gaseous AlMe(NEt2), name: (diethylamido)(methyl)aluminium by binary-encounter-Bethe (BEB) theory on Hartree-Fock orbitals with an ωB97M-V threshold (remark: not checked against measurements) → total electron-impact ionization cross section Q_ion(8 eV) 0.280 Å², total electron-impact ionization cross section Q_ion(10 eV) 0.858 Å², total electron-impact ionization cross section Q_ion(12 eV) 1.59 Å², total electron-impact ionization cross section Q_ion(15 eV) 3.27 Å², total electron-impact ionization cross section Q_ion(20 eV) 7.53 Å², total electron-impact ionization cross section Q_ion(30 eV) 13.6 Å²
gaseous SiH2(tBu), name: (tert-butyl)dihydridosilicon by binary-encounter-Bethe (BEB) theory on Hartree-Fock orbitals with an ωB97M-V threshold (remark: not checked against measurements) → total electron-impact ionization cross section Q_ion(8 eV) 0.0425 Å², total electron-impact ionization cross section Q_ion(10 eV) 0.410 Å², total electron-impact ionization cross section Q_ion(12 eV) 0.844 Å², total electron-impact ionization cross section Q_ion(15 eV) 2.16 Å², total electron-impact ionization cross section Q_ion(20 eV) 5.50 Å², total electron-impact ionization cross section Q_ion(30 eV) 10.4 Å²
gaseous TeMe2, name: dimethyltellurium by binary-encounter-Bethe (BEB) theory on Hartree-Fock orbitals with an ωB97M-V threshold (remark: not checked against measurements) → total electron-impact ionization cross section Q_ion(8 eV) 0.0729 Å², total electron-impact ionization cross section Q_ion(10 eV) 0.863 Å², total electron-impact ionization cross section Q_ion(12 eV) 1.78 Å², total electron-impact ionization cross section Q_ion(15 eV) 3.28 Å², total electron-impact ionization cross section Q_ion(20 eV) 5.84 Å², total electron-impact ionization cross section Q_ion(30 eV) 9.18 Å²
gaseous Ti(NMe2)2, name: bis(dimethylamido)titanium by binary-encounter-Bethe (BEB) theory on Hartree-Fock orbitals with an ωB97M-V threshold (remark: not checked against measurements; Hartree-Fock's electronic state may differ from DFT's) → total electron-impact ionization cross section Q_ion(8 eV) 0.427 Å², total electron-impact ionization cross section Q_ion(10 eV) 1.09 Å², total electron-impact ionization cross section Q_ion(12 eV) 2.02 Å², total electron-impact ionization cross section Q_ion(15 eV) 3.84 Å², total electron-impact ionization cross section Q_ion(20 eV) 7.87 Å², total electron-impact ionization cross section Q_ion(30 eV) 13.8 Å²
gaseous TiCl(NH2), name: amidochlorotitanium by binary-encounter-Bethe (BEB) theory on Hartree-Fock orbitals with an ωB97M-V threshold (remark: not checked against measurements; Hartree-Fock's electronic state may differ from DFT's) → total electron-impact ionization cross section Q_ion(8 eV) 0.0526 Å², total electron-impact ionization cross section Q_ion(10 eV) 0.235 Å², total electron-impact ionization cross section Q_ion(12 eV) 0.605 Å², total electron-impact ionization cross section Q_ion(15 eV) 1.99 Å², total electron-impact ionization cross section Q_ion(20 eV) 4.23 Å², total electron-impact ionization cross section Q_ion(30 eV) 7.02 Å²
gaseous Hf(tBu)(OMe)3, name: (tert-butyl)trimethoxohafnium by binary-encounter-Bethe (BEB) theory on Hartree-Fock orbitals with an ωB97M-V threshold (remark: not checked against measurements; Hartree-Fock's electronic state may differ from DFT's) → total electron-impact ionization cross section Q_ion(8 eV) 0.0356 Å², total electron-impact ionization cross section Q_ion(10 eV) 0.497 Å², total electron-impact ionization cross section Q_ion(12 eV) 0.959 Å², total electron-impact ionization cross section Q_ion(15 eV) 3.27 Å², total electron-impact ionization cross section Q_ion(20 eV) 8.84 Å², total electron-impact ionization cross section Q_ion(30 eV) 17.7 Å²
gaseous Ag(MeCp), name: (methylcyclopentadienyl)silver by binary-encounter-Bethe (BEB) theory on Hartree-Fock orbitals with an ωB97M-V threshold (remark: not checked against measurements; Hartree-Fock's electronic state may differ from DFT's) → total electron-impact ionization cross section Q_ion(8 eV) 0.471 Å², total electron-impact ionization cross section Q_ion(10 eV) 1.69 Å², total electron-impact ionization cross section Q_ion(12 eV) 2.72 Å², total electron-impact ionization cross section Q_ion(15 eV) 4.65 Å², total electron-impact ionization cross section Q_ion(20 eV) 8.68 Å², total electron-impact ionization cross section Q_ion(30 eV) 14.4 Å²
gaseous FeCpH(CO)2, name: dicarbonyl(cyclopentadienyl)hydridoiron by binary-encounter-Bethe (BEB) theory on Hartree-Fock orbitals with an ωB97M-V threshold (remark: not checked against measurements; Hartree-Fock's electronic state may differ from DFT's) → total electron-impact ionization cross section Q_ion(8 eV) 0.0527 Å², total electron-impact ionization cross section Q_ion(10 eV) 0.852 Å², total electron-impact ionization cross section Q_ion(12 eV) 1.72 Å², total electron-impact ionization cross section Q_ion(15 eV) 3.07 Å², total electron-impact ionization cross section Q_ion(20 eV) 6.19 Å², total electron-impact ionization cross section Q_ion(30 eV) 11.9 Å²